## InO8V2Y (I-4)
r²SCAN+rVV10 results
remark: doubtful: it includes the strain energy of another functional's geometry
ΔEf: -2.81 eV atom⁻¹